Mg<sub>5</sub>Ag<sub>6</sub>Ga in Immm | r2SCAN meta-GGA | density of electronic states g(E) within roughly 0.4 eV on either side of the Fermi level 0.255 states/eV per atom | Voigt–Reuss–Hill shear modulus 29.25 GPa | E<sub>Hill</sub> 77.54 GPa | polycrystalline Poisson's ratio ν (Hill average) 0.325 | v<sub>L</sub> (polycrystal) 4.149 km s⁻¹ | S-wave velocity of the polycrystalline material 2.111 km s⁻¹
Zr<sub>3</sub>Pd<sub>2</sub>Si<sub>4</sub> in C2/m | r2SCAN meta-GGA | cell parameter a 10.19 Å | unit cell dimension b 3.973 Å | lattice parameter c 7.891 Å | calculated density 6.637 g/cm³ | avg. NN distance r<sub>NN</sub> 2.497 Å | angle between the a and c axes of the conventional cell 110.3 °
MnGaGe in P4/nmm, +2.4% biaxial strain in the (001) plane | PBEsol+DMFT | max. long-lived d moment (PM state) 1.854 μB | largest instantaneous d-electron local moment 2.555 μB
WAu<sub>3</sub>Ni in C2/c | r2SCAN meta-GGA | average distance from the W site to its 12 nearest neighbors 2.796 Å
Cs<sub>2</sub>Te<sub>3</sub> in Cmc2<sub>1</sub> | MACE-MPA-0 (machine-learned potential) | V/N 49.6 Å³ per atom
Sc<sub>2</sub>Se<sub>3</sub> in Fddd, biaxially strained by -2% in the (001) plane | SG4 | strain energy 6.946 meV per atom | mean in-plane stress σ<sub>∥</sub> (positive = tensile) -2.408 GPa
Nb<sub>2</sub>Ta<sub>2</sub>S<sub>7</sub>Te in Pm, using the Nb<sub>2</sub>Re<sub>2</sub>S<sub>7</sub>Te cell parameters | r2SCAN+D3(BJ) | density of electronic states g(E) within roughly 0.4 eV on either side of the Fermi level 0.591 states/eV per atom | Voigt–Reuss–Hill shear modulus 27.51 GPa | E<sub>Hill</sub> 72.16 GPa | polycrystalline Poisson's ratio ν (Hill average) 0.311
TaTiN in P4/nmm | DFT (PBEsol) | density of electronic states g(E) within roughly 0.2 eV on either side of the Fermi level 1.022 states/eV per atom
Nb<sub>4</sub>Cr<sub>2</sub>IrRh in P4/mmm | DFT (PBEsol) | cell parameter a 3.088 Å | lattice parameter c 12.58 Å | calculated density 10.67 g/cm³ | avg. NN distance r<sub>NN</sub> 2.661 Å
HfZr4Zn5 in P4/mmm | r2SCAN+SOC | density of electronic states g(E) within roughly 0.2 eV on either side of the Fermi level 0.249 states/eV per atom
V<sub>12</sub>Ga<sub>2</sub>SiGe in Fm-3 | r2SCAN meta-GGA | density of electronic states g(E) within roughly 0.4 eV on either side of the Fermi level 1.261 states/eV per atom
Ba<sub>2</sub>SrPbS<sub>4</sub> in P2/m | r2SCAN meta-GGA (remark: doubtful) | average electron effective mass 0.49 m_e